* tetragonal Ta<sub>2</sub>VW<sub>3</sub> (P4/mmm, No. 123), neutral vanadium-on-tantalum antisite defect, 24-atom cell: MS-B86bl average DOS within approximately ±0.4 eV of the Fermi level 0.810 states/eV per atom